Relaxed structures from a DFT study of these cases:
- Fe on In's site with added H near the interface of amorphous HfO2 on amorphous In2O3
- Fe on In's site near the interface of amorphous HfO2 on amorphous In2O3

They can include metastable forms and reference structures, such as a clean host or a free molecule. Learned potentials proposed many of the starting structures, and made any amorphous part.

A periodic cell (FeHHf40In51O158, charge +2, net moment 4 μB), relaxed in r2SCAN:
251
Lattice="11 0 0 0 11 0 0 0 26.2338" pbc="T T T"
O 10.911 9.512 0.034
Hf 5.432 5.513 0.206
Hf 7.74 8.216 0.246
O 9.53 7.208 0.301
O 5.856 9.516 0.258
O 10.966 4.584 0.422
In 9.838 0.247 0.613
O 1.111 0.852 0.56
O 3.813 6.538 0.607
O 7.745 0.898 0.735
In 1.736 5.746 0.723
O 2.732 3.718 0.988
O 2.822 9.697 1.147
In 5.758 0.385 1.394
In 0.784 2.907 1.372
In 4.383 8.356 1.483
O 3.81 1.309 1.597
O 8.685 9.422 1.712
O 6.563 7.45 1.837
O 9.939 1.991 1.868
In 10.68 8.409 1.949
In 7.969 2.861 2
O 5.581 4.704 2.013
O 1.437 7.329 2.183
In 2.168 0.179 2.47
O 6.129 2.084 2.639
In 4.229 3.121 2.669
O 1.031 4.813 2.882
O 8.273 4.684 3.076
O 0.223 10.247 3.124
O 5.649 10.201 3.245
O 1.393 1.985 3.276
In 7.443 9.064 3.349
In 6.54 5.937 3.406
O 4.237 7.548 3.457
In 10.164 5.388 3.61
O 9.878 7.494 3.737
In 2.379 6.495 3.83
In 10.335 1.409 3.886
O 8.295 1.924 4.064
O 3.524 4.522 4.163
In 6.385 0.924 4.548
O 2.714 10.573 4.521
O 4.38 1.979 4.638
In 1.597 3.627 4.632
O 7.061 7.522 4.664
O 10.447 3.45 4.753
In 4.259 9.065 4.92
O 7.886 10.323 4.998
In 0.831 9.636 5.084
O 6.43 4.928 5.337
In 8.318 3.576 5.417
O 2.259 8.08 5.378
O 1.295 5.608 5.558
O 10.735 0.502 5.71
O 9.21 5.525 5.691
In 8.938 7.569 5.695
In 4.8 3.684 5.794
In 3.241 0.884 6.137
O 6.752 2.351 6.2
O 5.132 10.682 6.222
O 1.877 2.586 6.429
O 10.382 8.909 6.507
O 4.658 7.916 6.729
In 9.014 10.6 6.676
In 6.088 6.331 6.925
In 10.771 4.939 6.972
In 2.652 6.709 7.019
O 4.234 5.204 7.204
O 7.53 7.908 7.309
O 9.662 3.12 7.439
In 0.359 1.627 7.513
O 4.25 2.344 7.476
O 1.928 10.899 7.605
In 6.057 1.385 7.873
In 5.752 9.35 7.933
O 1.569 5.014 8.129
O 7.466 10.782 8.204
O 10.176 6.502 8.268
O 10.201 0.115 8.386
In 2.979 3.608 8.518
O 7.287 5.249 8.558
In 0.443 9.242 8.554
O 1.827 7.672 8.681
O 4.751 0.003 9.038
In 8.375 7.135 9.075
In 8.667 3.499 9.32
O 1.499 2.197 9.354
O 5.807 7.816 9.383
In 2.667 0.385 9.601
O 6.641 2.473 9.575
In 0.706 6.015 9.74
O 9.618 8.864 9.687
In 8.808 10.865 9.984
O 4.028 4.301 10.149
O 10.362 4.4 10.057
In 6.01 4.602 10.103
H 3.149 7.527 10.088
O 1.351 10.008 10.4
O 9.326 1.854 10.639
In 5.567 0.827 10.845
O 3.383 7.503 11.04
O 6.441 9.803 10.981
In 0.34 2.875 11.104
O 7.903 7.336 11.124
Fe 5.925 8.064 11.132
O 3.608 1.221 11.308
O 7.686 4.326 11.368
O 1.636 4.757 11.497
O 0.439 7.154 11.459
O 5.646 6.201 11.551
In 9.677 8.272 11.804
In 3.621 5.448 11.931
In 1.88 8.701 11.912
O 8.954 10.263 12.025
O 6.792 1.121 12.405
In 8.264 2.63 12.443
In 7.538 5.963 12.737
O 0.991 1.631 12.761
O 10.198 3.683 12.884
In 0.172 5.513 12.94
In 3.038 2.288 13.038
O 5.868 8.429 12.979
O 4.483 3.772 13.093
In 7.099 10.18 13.216
O 0.199 9.032 13.291
O 9.418 6.804 13.38
O 3.189 9.174 13.448
In 10.236 10.835 13.599
O 3.64 6.266 13.919
O 9.259 1.584 14.023
O 7.22 3.379 14.223
O 1.601 3.956 14.183
O 6.45 5.953 14.493
O 3.686 1.027 14.577
Hf 0.144 2.641 14.566
Hf 4.481 8.059 14.611
O 8.823 9.379 14.609
O 0.661 6.351 14.821
In 2.245 10.46 14.777
Hf 5.437 4.151 14.85
O 6.897 0.287 15.106
O 0.502 0.538 15.16
Hf 10.42 7.958 15.172
Hf 2.412 5.492 15.474
O 6.252 8.434 15.541
Hf 7.978 2.124 15.672
O 9.69 3.561 15.69
O 1.204 8.831 15.69
O 3.597 3.85 15.879
O 3.852 9.723 16.041
Hf 4.929 0.59 16.199
O 9.065 6.445 16.167
O 5.917 2.528 16.286
O 3.429 7.158 16.263
Hf 7.062 6.804 16.417
Hf 8.044 9.965 16.491
O 9.178 0.699 16.592
O 0.957 2.469 16.562
O 5.724 5.255 16.707
O 9.902 9.011 16.916
Hf 9.36 4.72 17.287
Hf 2.354 8.536 17.329
Hf 0.138 0.832 17.415
O 1.817 5.066 17.367
O 8.058 3.172 17.517
O 6.285 10.745 17.479
O 3.626 1.114 17.599
Hf 2.601 3.127 17.642
O 7.484 8.33 17.685
O 1.407 10.347 17.93
Hf 6.282 3.947 18.066
O 0.783 7.455 18.096
O 7.64 5.596 18.271
O 4.429 3.386 18.55
O 10.636 4.473 18.746
O 8.551 10.232 18.816
O 1.504 1.673 18.938
Hf 10.149 8.61 18.946
O 10.073 1.573 19.015
Hf 6.581 9.65 19.127
O 3.2 9.018 19.178
Hf 1.264 5.82 19.341
Hf 2.93 0.129 19.39
O 5.815 7.851 19.504
O 2.147 3.882 19.618
O 3.199 6.236 19.623
O 9.048 7.26 19.865
O 4.97 10.727 19.893
Hf 0.239 2.944 20.122
O 6.125 4.482 20.107
Hf 7.141 6.416 20.246
O 10.562 9.979 20.341
Hf 8.956 0.567 20.408
Hf 4.097 3.658 20.518
O 7.217 1.795 20.561
O 0.479 7.506 20.588
Hf 4.034 7.653 20.582
O 3.667 1.69 20.784
O 7.204 10.238 21.046
O 0.314 4.949 21.15
O 1.989 10.713 21.222
O 9.594 2.484 21.318
O 8.454 5.142 21.282
Hf 5.64 0.768 21.521
O 5.482 6.631 21.616
Hf 7.476 3.478 21.816
Hf 9.9 6.556 21.844
Hf 0.886 9.111 21.812
O 1.105 2.477 21.97
O 3.211 4.713 21.967
O 7.825 7.586 21.993
O 5.391 2.848 22.132
O 2.773 8.016 22.113
O 9.302 0.14 22.368
O 10.023 8.538 22.668
O 4.283 10.912 22.723
Hf 2.503 1.068 22.811
Hf 8.051 9.565 22.892
Hf 1.324 4.46 23.001
O 6.511 4.755 23.228
O 0.591 6.453 23.221
Hf 10.251 1.775 23.262
O 6.797 0.301 23.506
O 8.232 2.75 23.486
Hf 6.593 6.765 23.451
Hf 4.462 4.387 23.581
O 6.195 8.8 23.668
O 0.828 0.56 23.76
O 3.015 2.814 23.806
O 9.119 6.302 23.909
O 1.178 9.004 23.887
O 10.765 3.653 23.986
Hf 2.658 7.292 24.094
O 4.665 6.376 24.164
O 2.528 5.226 24.452
Hf 5.058 10.299 24.536
Hf 10.476 7.877 24.723
O 8.608 9.053 24.823
O 3.155 0.425 24.854
O 9.387 1.115 25.004
O 3.558 8.907 24.951
Hf 7.453 1.764 25.084
In 9.411 4.728 25.297
O 4.972 3.848 25.484
O 5.504 1.13 25.571
O 6.898 6.588 25.553
O 1.272 7.317 25.639
Hf 1.823 10.096 25.594
In 3.543 2.237 25.87
O 7.88 3.566 26.154

A periodic cell (FeHHf40In51O158, charge +1, net moment 5 μB), relaxed in r2SCAN:
251
Lattice="11 0 0 0 11 0 0 0 26.2338" pbc="T T T"
O 10.887 9.504 0.014
Hf 7.728 8.169 0.211
Hf 5.593 5.466 0.326
O 9.533 7.167 0.266
O 5.854 9.474 0.258
O 0.012 4.589 0.382
In 1.821 5.715 0.536
In 9.854 0.255 0.625
O 1.081 0.839 0.577
O 3.917 6.453 0.554
O 7.743 0.892 0.745
O 2.732 3.689 1.003
O 2.804 9.659 1.13
In 5.749 0.342 1.396
In 0.768 2.936 1.419
In 4.357 8.3 1.423
O 3.793 1.266 1.596
O 6.555 7.228 1.709
O 8.663 9.353 1.685
O 9.918 2.008 1.89
In 10.697 8.327 1.901
In 7.934 2.852 2.042
O 5.605 4.606 2.111
O 1.465 7.221 2.084
In 2.13 0.147 2.451
O 6.106 2.014 2.66
In 4.198 3.063 2.691
O 0.974 4.731 2.909
O 0.193 10.186 3.064
O 8.247 4.664 3.156
O 5.646 10.131 3.223
O 1.369 1.946 3.296
O 4.26 7.476 3.398
In 7.501 9.096 3.358
In 6.488 5.941 3.471
In 10.155 5.378 3.677
In 2.365 6.415 3.76
O 9.946 7.494 3.775
In 10.308 1.417 3.911
O 8.264 1.908 4.084
O 3.489 4.495 4.165
O 2.663 10.528 4.503
In 6.336 0.894 4.567
O 4.328 1.962 4.64
O 7.11 7.552 4.627
In 1.566 3.588 4.659
O 10.412 3.421 4.817
In 4.227 9.024 4.848
In 0.762 9.547 5.016
O 7.862 10.343 4.994
O 2.223 8.018 5.268
In 8.259 3.577 5.415
O 6.378 4.965 5.401
O 1.23 5.576 5.539
O 10.734 0.453 5.695
O 9.175 5.497 5.725
In 4.768 3.667 5.802
In 8.902 7.528 5.765
In 3.187 0.841 6.129
O 6.687 2.36 6.196
O 5.078 10.66 6.161
O 1.833 2.538 6.438
O 10.333 8.89 6.495
O 4.62 7.888 6.64
In 9.004 10.6 6.665
In 10.742 4.863 6.992
In 2.581 6.692 6.955
In 5.996 6.282 7.081
O 4.153 5.174 7.206
O 7.456 7.852 7.406
In 0.332 1.573 7.545
O 4.207 2.317 7.471
O 9.627 3.053 7.454
O 1.883 10.881 7.629
In 6.012 1.373 7.881
In 5.709 9.33 7.87
O 1.555 4.987 8.109
O 7.4 10.753 8.087
O 10.167 6.473 8.23
O 10.129 0.082 8.414
In 2.975 3.602 8.54
O 7.243 5.206 8.613
O 1.771 7.682 8.595
In 0.417 9.26 8.578
O 4.708 10.952 8.997
In 8.412 7.043 9.124
In 8.683 3.423 9.344
O 5.415 7.702 9.268
O 1.502 2.176 9.368
H 4.464 7.562 9.455
In 2.663 0.359 9.611
O 6.639 2.382 9.604
In 0.747 6.042 9.706
O 9.613 8.812 9.692
O 10.399 4.397 9.984
In 8.623 10.748 9.99
O 4.035 4.296 10.15
In 6.03 4.472 10.199
O 1.366 9.98 10.442
O 9.338 1.776 10.642
O 6.654 9.836 10.788
In 5.588 0.678 10.859
In 0.34 2.903 11.079
O 7.867 7.33 11.134
O 3.634 1.148 11.32
O 7.816 4.249 11.302
O 3.704 7.516 11.272
Fe 5.787 7.982 11.301
O 0.508 7.166 11.432
O 1.683 4.76 11.497
O 5.761 5.995 11.695
In 9.714 8.262 11.802
In 2.044 8.614 11.856
In 3.674 5.476 11.963
O 9.034 10.264 12.047
In 8.27 2.559 12.424
O 6.764 1.099 12.453
O 0.984 1.613 12.716
In 7.676 5.857 12.726
O 10.232 3.689 12.854
In 0.241 5.515 12.936
In 3.068 2.262 13.018
O 4.478 3.741 13.075
O 5.842 8.624 13.12
In 10.521 0.014 13.28
O 9.498 6.787 13.349
O 0.216 9.058 13.281
In 7.226 10.206 13.261
O 3.144 9.122 13.547
O 9.287 1.568 13.999
O 7.198 3.46 14.14
O 3.969 6.116 14.134
O 1.605 3.964 14.199
O 3.677 1.047 14.588
Hf 0.134 2.674 14.59
O 6.729 6.005 14.561
O 0.78 6.461 14.73
Hf 4.512 8.112 14.712
O 8.742 9.292 14.668
Hf 5.411 4.322 14.8
In 2.262 10.473 14.831
O 6.911 0.368 15.136
O 0.512 0.572 15.114
Hf 10.463 8.062 15.127
Hf 2.434 5.529 15.512
Hf 7.956 2.224 15.61
O 9.689 3.656 15.631
O 1.22 8.861 15.711
O 6.188 8.442 15.785
O 3.602 3.882 15.907
O 3.877 9.781 16.076
Hf 4.941 0.649 16.192
O 5.915 2.629 16.248
O 9.239 6.553 16.24
O 3.355 7.212 16.311
Hf 7.164 6.858 16.426
Hf 8.095 10.092 16.482
O 9.156 0.849 16.583
O 0.908 2.478 16.586
O 5.713 5.381 16.692
O 10.056 9.374 16.883
Hf 9.409 4.765 17.275
Hf 0.106 0.8 17.395
O 1.754 5.089 17.36
Hf 2.287 8.552 17.383
O 8.053 3.257 17.461
O 6.265 10.739 17.469
O 3.674 1.201 17.617
Hf 2.583 3.153 17.643
O 7.83 8.39 17.739
O 1.534 10.444 17.861
Hf 6.257 4.017 17.997
O 0.678 7.514 18.125
O 7.666 5.643 18.232
O 4.411 3.48 18.543
O 10.621 4.48 18.779
Hf 9.934 8.64 18.808
O 8.499 10.391 18.808
O 1.509 1.704 18.939
O 10.094 1.579 19.033
Hf 6.584 9.692 19.117
O 3.183 9.067 19.195
Hf 2.937 0.179 19.367
Hf 1.219 5.853 19.367
O 5.848 7.857 19.368
O 2.14 3.92 19.63
O 3.161 6.293 19.569
O 9.07 7.214 19.894
O 4.977 10.741 19.899
Hf 0.249 2.952 20.129
O 6.151 4.487 20.076
Hf 7.158 6.419 20.21
O 10.52 9.917 20.239
Hf 8.953 0.613 20.422
Hf 4.103 3.693 20.517
Hf 4.044 7.692 20.508
O 7.218 1.812 20.588
O 0.521 7.435 20.649
O 3.687 1.725 20.767
O 7.199 10.253 21.051
O 0.299 4.929 21.182
O 1.947 10.77 21.203
O 9.593 2.502 21.337
O 8.442 5.149 21.289
Hf 5.633 0.794 21.524
O 5.498 6.667 21.511
Hf 0.863 9.117 21.724
Hf 7.464 3.501 21.828
Hf 9.912 6.547 21.837
O 1.107 2.485 21.986
O 3.207 4.734 21.985
O 7.816 7.605 21.989
O 2.8 8.079 22.04
O 5.385 2.871 22.142
O 9.339 0.133 22.366
O 10.028 8.539 22.637
O 4.274 10.944 22.728
Hf 2.479 1.073 22.822
Hf 8.06 9.569 22.878
Hf 1.328 4.458 23.018
O 6.479 4.79 23.211
O 0.651 6.468 23.22
Hf 10.243 1.795 23.28
Hf 6.511 6.809 23.383
O 6.802 0.331 23.519
O 8.219 2.786 23.514
Hf 4.455 4.405 23.613
O 6.18 8.84 23.638
O 0.821 0.61 23.814
O 3.009 2.827 23.82
O 1.176 9.051 23.813
O 9.204 6.298 23.896
O 10.76 3.667 23.994
O 4.582 6.44 23.97
Hf 2.648 7.324 23.995
O 2.509 5.242 24.513
Hf 5.046 10.315 24.529
Hf 10.489 7.885 24.681
O 8.602 9.03 24.8
O 3.147 0.423 24.87
O 3.553 8.913 24.913
O 9.373 1.135 25.021
Hf 7.445 1.776 25.098
In 9.411 4.755 25.318
O 6.888 6.581 25.445
O 4.988 3.883 25.512
O 5.499 1.131 25.59
O 1.311 7.412 25.606
Hf 1.806 10.069 25.571
In 3.546 2.236 25.879
O 7.841 3.62 26.199

A periodic cell (FeHHf40In51O158, charge +1, net moment 5 μB), relaxed in r2SCAN:
251
Lattice="11 0 0 0 11 0 0 0 26.2338" pbc="T T T"
O 10.894 9.507 0.026
Hf 7.721 8.163 0.223
Hf 5.558 5.514 0.318
O 9.526 7.172 0.28
O 5.848 9.49 0.264
O 10.983 4.581 0.419
O 3.872 6.484 0.543
In 9.842 0.25 0.632
O 1.079 0.847 0.575
In 1.793 5.709 0.609
O 7.742 0.886 0.745
O 2.722 3.697 1.002
O 2.801 9.688 1.135
In 5.739 0.365 1.394
In 0.767 2.918 1.417
In 4.337 8.315 1.437
O 3.789 1.29 1.6
O 6.496 7.222 1.661
O 8.671 9.358 1.681
O 9.915 1.996 1.897
In 10.718 8.347 1.913
In 7.939 2.872 2.04
O 5.576 4.636 2.097
O 1.499 7.266 2.105
In 2.136 0.164 2.467
O 6.107 2.041 2.646
In 4.197 3.088 2.699
O 1.01 4.767 2.904
O 8.234 4.699 3.12
O 0.206 10.201 3.086
O 5.634 10.176 3.228
O 1.373 1.963 3.299
In 7.494 9.18 3.345
O 4.264 7.503 3.417
In 6.465 5.964 3.46
In 10.154 5.357 3.627
In 2.365 6.451 3.8
O 10.007 7.473 3.754
In 10.298 1.425 3.922
O 8.259 1.964 4.083
O 3.5 4.524 4.181
O 7.143 7.588 4.534
O 2.689 10.553 4.509
In 6.342 0.944 4.566
O 4.339 2.003 4.647
In 1.578 3.608 4.665
O 10.428 3.433 4.782
In 4.247 9.047 4.874
In 0.8 9.589 5.05
O 7.898 10.41 4.967
O 2.244 8.045 5.312
In 8.273 3.61 5.436
O 6.389 5.029 5.417
O 1.272 5.589 5.572
O 10.727 0.467 5.705
O 9.216 5.507 5.695
In 8.944 7.537 5.666
In 4.789 3.715 5.817
In 3.206 0.869 6.135
O 6.688 2.41 6.195
O 5.109 10.694 6.167
O 1.834 2.554 6.45
O 10.379 8.882 6.499
O 4.626 7.92 6.668
In 9.009 10.562 6.677
In 10.752 4.904 7
In 2.609 6.705 6.998
In 6.012 6.341 7.138
O 7.566 7.883 7.24
O 4.174 5.195 7.254
O 9.637 3.086 7.447
In 0.328 1.581 7.544
O 4.218 2.336 7.468
O 1.896 10.876 7.607
In 6.023 1.376 7.852
In 5.737 9.341 7.9
O 1.548 4.995 8.142
O 7.421 10.778 8.084
O 10.146 6.463 8.294
O 10.146 0.079 8.417
In 2.956 3.589 8.537
O 7.287 5.189 8.604
In 0.408 9.234 8.579
O 1.797 7.662 8.668
O 4.722 10.966 8.994
In 8.338 7.133 9.065
O 5.849 7.699 9.203
In 8.669 3.456 9.341
O 1.496 2.156 9.372
In 2.674 0.345 9.593
O 6.63 2.417 9.577
In 0.687 5.999 9.749
O 9.594 8.827 9.706
O 10.386 4.347 10.044
In 8.662 10.789 10.007
H 3.185 7.513 10.081
O 4.022 4.212 10.179
In 6.01 4.525 10.157
O 1.355 9.979 10.409
O 9.302 1.8 10.649
In 5.613 0.782 10.821
O 6.71 9.951 10.788
O 3.432 7.503 11.029
In 0.335 2.837 11.111
O 7.876 7.316 11.143
Fe 5.966 8.016 11.069
O 3.644 1.136 11.302
O 7.735 4.276 11.361
O 1.642 4.758 11.505
O 0.435 7.145 11.465
O 5.657 6.073 11.606
In 9.663 8.256 11.824
In 3.631 5.423 11.937
In 1.885 8.67 11.914
O 9.006 10.263 12.079
O 6.715 1.177 12.486
In 8.272 2.59 12.45
In 7.546 5.898 12.746
O 1.038 1.638 12.776
O 10.214 3.662 12.884
In 3.092 2.231 12.996
In 0.185 5.499 12.956
O 5.8 8.605 12.954
O 4.479 3.744 13.119
In 7.118 10.227 13.191
O 0.198 8.999 13.317
O 9.414 6.769 13.382
O 3.155 9.14 13.468
In 10.252 10.818 13.642
O 3.672 6.256 13.93
O 9.271 1.583 14.041
O 7.251 3.459 14.239
O 1.583 3.999 14.211
O 6.423 6.026 14.498
O 3.698 1.025 14.585
Hf 0.169 2.648 14.568
Hf 4.539 8.068 14.571
O 8.827 9.373 14.637
O 0.675 6.381 14.827
In 2.262 10.461 14.78
Hf 5.434 4.188 14.854
O 6.918 0.314 15.131
O 0.521 0.546 15.171
Hf 10.434 7.972 15.183
Hf 2.422 5.519 15.479
O 6.269 8.464 15.584
Hf 7.986 2.148 15.666
O 9.714 3.575 15.694
O 1.209 8.854 15.706
O 3.605 3.874 15.897
O 3.872 9.739 16.041
Hf 4.944 0.597 16.198
O 9.078 6.463 16.178
O 5.923 2.554 16.279
O 3.44 7.174 16.266
Hf 7.073 6.832 16.427
Hf 8.056 9.986 16.498
O 9.187 0.726 16.602
O 0.972 2.473 16.572
O 5.736 5.278 16.716
O 9.931 9.06 16.925
Hf 9.373 4.73 17.283
Hf 2.374 8.549 17.316
Hf 0.145 0.842 17.422
O 1.814 5.078 17.373
O 8.067 3.187 17.516
O 6.288 10.755 17.494
O 3.646 1.133 17.607
Hf 2.61 3.147 17.645
O 7.544 8.346 17.707
O 1.427 10.371 17.936
Hf 6.287 3.957 18.061
O 0.788 7.472 18.088
O 7.651 5.606 18.273
O 4.435 3.406 18.562
O 10.639 4.484 18.752
O 8.558 10.266 18.831
O 1.513 1.694 18.948
Hf 10.149 8.625 18.939
O 10.083 1.591 19.03
Hf 6.596 9.669 19.134
O 3.209 9.045 19.167
Hf 1.264 5.837 19.332
Hf 2.938 0.153 19.386
O 5.822 7.866 19.463
O 2.154 3.903 19.629
O 3.198 6.255 19.609
O 9.061 7.267 19.872
O 4.976 10.735 19.911
Hf 0.247 2.962 20.13
O 6.141 4.483 20.107
Hf 7.154 6.426 20.222
O 10.569 9.995 20.336
Hf 8.965 0.588 20.421
Hf 4.106 3.682 20.531
Hf 4.037 7.683 20.545
O 7.226 1.813 20.579
O 0.485 7.52 20.571
O 3.68 1.712 20.786
O 7.21 10.259 21.058
O 0.31 4.959 21.155
O 1.989 10.745 21.227
O 9.603 2.501 21.336
O 8.455 5.157 21.281
Hf 5.644 0.789 21.529
O 5.486 6.641 21.546
Hf 7.474 3.501 21.83
Hf 9.914 6.564 21.835
Hf 0.891 9.128 21.791
O 1.114 2.497 21.98
O 3.213 4.728 21.989
O 7.821 7.601 21.993
O 5.394 2.862 22.148
O 2.787 8.07 22.076
O 9.314 0.153 22.383
O 10.028 8.548 22.654
O 4.285 10.945 22.738
Hf 2.502 1.088 22.821
Hf 8.057 9.577 22.894
Hf 1.333 4.474 23.006
O 6.492 4.785 23.212
O 0.669 6.495 23.172
Hf 10.251 1.8 23.28
Hf 6.515 6.806 23.392
O 6.807 0.324 23.53
O 8.23 2.782 23.511
Hf 4.463 4.407 23.619
O 6.175 8.838 23.641
O 0.831 0.598 23.788
O 3.024 2.831 23.822
O 9.229 6.295 23.894
O 1.174 9.043 23.865
O 10.771 3.677 23.991
O 4.593 6.436 24.018
Hf 2.644 7.313 24.047
O 2.506 5.236 24.501
Hf 5.048 10.316 24.543
Hf 10.48 7.887 24.702
O 8.595 9.031 24.812
O 3.153 0.443 24.871
O 3.544 8.924 24.937
O 9.389 1.138 25.024
Hf 7.456 1.776 25.102
In 9.412 4.75 25.319
O 6.912 6.567 25.438
O 4.99 3.897 25.518
O 5.502 1.144 25.587
O 1.272 7.347 25.617
Hf 1.808 10.109 25.584
In 3.559 2.257 25.883
O 7.861 3.6 26.191

A periodic cell (FeHHf40In51O158, charge +1, net moment 5 μB), relaxed in r2SCAN:
251
Lattice="11 0 0 0 11 0 0 0 26.2338" pbc="T T T"
O 10.88 9.503 0.013
Hf 7.722 8.149 0.217
Hf 5.602 5.476 0.335
O 9.526 7.155 0.259
O 5.835 9.467 0.263
O 10.998 4.591 0.418
O 3.911 6.446 0.537
In 9.839 0.251 0.613
O 1.078 0.84 0.566
In 1.817 5.713 0.571
O 7.738 0.888 0.735
O 2.736 3.689 0.993
O 2.796 9.683 1.108
In 5.749 0.342 1.396
In 0.781 2.921 1.406
In 4.315 8.295 1.403
O 3.802 1.277 1.596
O 6.544 7.176 1.653
O 8.678 9.358 1.666
O 9.925 1.997 1.875
In 10.736 8.346 1.899
In 7.947 2.863 2.039
O 5.607 4.606 2.113
O 1.522 7.264 2.085
In 2.148 0.158 2.448
O 6.122 2.021 2.64
In 4.213 3.07 2.7
O 1.036 4.774 2.896
O 8.265 4.688 3.105
O 0.229 10.195 3.085
O 5.681 10.171 3.242
O 1.398 1.963 3.282
In 7.534 9.159 3.349
O 4.284 7.504 3.387
In 6.508 5.943 3.46
In 10.176 5.358 3.612
O 9.988 7.473 3.721
In 2.391 6.448 3.784
In 10.325 1.414 3.895
O 8.286 1.948 4.071
O 3.529 4.511 4.177
O 7.144 7.578 4.542
O 2.74 10.555 4.489
In 6.386 0.931 4.561
O 4.397 1.989 4.649
O 10.449 3.42 4.75
In 1.594 3.618 4.652
In 4.293 9.036 4.857
In 0.851 9.606 5.05
O 7.932 10.387 4.986
O 2.286 8.048 5.291
In 8.327 3.59 5.443
O 6.438 4.995 5.415
O 1.294 5.601 5.56
O 10.756 0.477 5.688
O 9.253 5.511 5.679
In 8.962 7.54 5.664
In 4.826 3.698 5.815
In 3.271 0.861 6.121
O 6.756 2.369 6.208
O 5.176 10.67 6.177
O 1.913 2.568 6.418
O 10.408 8.888 6.473
O 4.661 7.894 6.66
In 9.043 10.559 6.682
In 10.781 4.972 7.015
In 2.663 6.712 6.987
In 6.058 6.314 7.132
O 4.212 5.179 7.239
O 7.587 7.9 7.229
O 9.691 3.117 7.421
In 0.389 1.628 7.486
O 4.272 2.321 7.476
O 1.95 10.88 7.558
In 6.08 1.351 7.863
In 5.772 9.294 7.9
O 1.591 5.012 8.131
O 7.501 10.747 8.218
O 10.12 6.491 8.322
O 10.249 0.11 8.356
In 3.004 3.604 8.522
In 0.445 9.233 8.535
O 7.309 5.161 8.583
O 1.773 7.672 8.593
O 4.776 10.934 8.969
In 8.296 7.173 9.112
O 5.955 7.649 9.214
O 1.535 2.168 9.335
In 8.739 3.521 9.307
In 2.698 0.345 9.538
O 6.684 2.376 9.585
In 0.748 6.06 9.726
O 9.628 8.886 9.682
O 10.476 4.385 10.009
In 8.888 10.892 9.966
In 6.044 4.467 10.141
O 4.053 4.212 10.179
O 1.402 9.974 10.382
O 9.414 1.845 10.614
In 5.592 0.721 10.808
In 0.405 2.893 11.093
Fe 5.599 7.864 11.099
O 7.971 7.294 11.185
O 6.143 9.727 11.224
O 3.633 1.135 11.255
O 7.838 4.242 11.255
O 3.685 7.468 11.269
O 1.703 4.769 11.535
O 0.535 7.186 11.458
O 5.772 5.935 11.692
In 9.732 8.271 11.789
In 2.064 8.64 11.817
In 3.687 5.435 11.959
O 8.913 10.259 12.007
O 6.775 1.153 12.392
In 8.287 2.576 12.383
In 7.748 5.804 12.687
O 1.052 1.708 12.77
O 10.206 3.711 12.859
In 3.101 2.202 12.955
In 0.262 5.522 12.96
O 4.433 3.727 13.111
In 7.034 10.184 13.15
O 5.894 8.302 13.318
O 0.187 9.074 13.297
O 9.533 6.797 13.404
O 3.167 9.12 13.529
In 10.132 10.808 13.642
H 6.429 7.612 13.774
O 9.233 1.613 13.999
O 7.168 3.493 14.131
O 3.971 6.101 14.221
O 1.516 4.061 14.269
Hf 0.13 2.668 14.547
O 6.787 6.059 14.539
O 3.646 1.002 14.566
O 8.702 9.353 14.613
Hf 5.381 4.349 14.793
O 0.799 6.504 14.762
In 2.178 10.474 14.751
Hf 4.35 8.117 14.886
O 6.835 0.329 15.086
O 0.443 0.564 15.134
Hf 10.448 7.99 15.141
Hf 2.404 5.492 15.548
Hf 7.907 2.238 15.592
O 9.655 3.623 15.644
O 1.184 8.883 15.71
O 3.579 3.856 15.926
O 6.096 8.397 15.86
O 3.767 9.793 16.11
Hf 4.883 0.661 16.188
O 5.876 2.613 16.235
O 9.217 6.534 16.264
O 3.279 7.204 16.406
O 9.096 0.828 16.549
Hf 7.142 6.837 16.465
Hf 8.025 10.093 16.476
O 0.898 2.469 16.571
O 5.694 5.367 16.677
O 9.982 9.336 16.843
Hf 9.383 4.733 17.278
Hf 0.061 0.827 17.395
O 1.711 5.068 17.385
Hf 2.193 8.584 17.42
O 8.008 3.237 17.462
O 6.212 10.734 17.452
O 3.621 1.19 17.624
Hf 2.549 3.142 17.663
O 7.792 8.386 17.743
O 1.431 10.448 17.919
Hf 6.223 4.005 18.005
O 0.61 7.507 18.124
O 7.631 5.628 18.237
O 4.385 3.459 18.554
O 10.586 4.467 18.788
Hf 9.873 8.644 18.791
O 8.454 10.402 18.782
O 1.468 1.715 18.946
O 10.046 1.593 19.022
Hf 6.538 9.698 19.118
O 3.139 9.085 19.206
Hf 2.895 0.187 19.39
Hf 1.185 5.847 19.379
O 5.815 7.861 19.363
O 2.117 3.92 19.648
O 3.119 6.309 19.563
O 9.035 7.216 19.889
O 4.946 10.747 19.904
Hf 0.216 2.953 20.142
O 6.117 4.485 20.076
Hf 7.127 6.419 20.219
O 10.461 9.908 20.238
Hf 8.927 0.604 20.418
Hf 4.078 3.683 20.531
Hf 4.009 7.697 20.508
O 7.192 1.808 20.584
O 0.496 7.428 20.655
O 3.645 1.719 20.785
O 7.181 10.245 21.042
O 0.269 4.921 21.187
O 1.898 10.775 21.208
O 9.568 2.49 21.338
O 8.42 5.142 21.274
Hf 5.618 0.787 21.54
O 5.465 6.677 21.502
Hf 0.829 9.112 21.725
Hf 7.441 3.497 21.827
Hf 9.887 6.54 21.838
O 1.078 2.482 21.996
O 3.188 4.737 21.984
O 7.793 7.595 21.99
O 2.771 8.084 22.04
O 5.363 2.859 22.144
O 9.318 0.13 22.366
O 10.004 8.532 22.635
O 4.245 10.93 22.724
Hf 2.463 1.076 22.827
Hf 8.043 9.565 22.88
Hf 1.311 4.455 23.028
O 6.45 4.796 23.184
O 0.643 6.465 23.214
Hf 10.226 1.794 23.281
Hf 6.478 6.815 23.38
O 6.776 0.334 23.499
O 8.202 2.786 23.508
Hf 4.433 4.41 23.621
O 6.159 8.846 23.629
O 0.807 0.607 23.827
O 2.991 2.831 23.818
O 1.15 9.047 23.815
O 9.207 6.286 23.89
O 10.748 3.662 24.01
O 4.554 6.449 23.96
Hf 2.62 7.321 24
O 2.497 5.237 24.513
Hf 5.028 10.312 24.53
Hf 10.474 7.877 24.681
O 8.583 9.021 24.795
O 3.142 0.438 24.864
O 3.527 8.919 24.908
O 9.354 1.128 25.01
Hf 7.431 1.786 25.1
In 9.411 4.767 25.337
O 6.888 6.573 25.415
O 4.997 3.884 25.505
O 5.494 1.126 25.584
O 1.286 7.387 25.609
Hf 1.787 10.095 25.556
In 3.556 2.245 25.879
O 7.841 3.619 26.192
